DFT results

a-Zn0.62Al0.38O1.19 was studied in r2SCAN with HSE06's shift (remark: a learned potential made the glass), where its n (λ = 633 nm) equals 1.826. Within r2SCAN with HSE06's shift, amorphous Si94Zr6 oxide (remark: a learned potential made the glass) is found to have a n (λ = 633 nm) of 1.495. a-Sn0.65In0.35O1.825 was studied in r2SCAN with HSE06's shift (remark: a learned potential made the glass), where its n (λ = 633 nm) equals 2.097. Within r2SCAN with HSE06's shift, a-Si–C–H (49 at.% Si, 40 at.% C and 11 at.% H, density 2.428 g/cm³) (remark: a learned potential made the glass; this method failed a lab check: refractive index) is found to have a n (λ = 633 nm) of 2.874.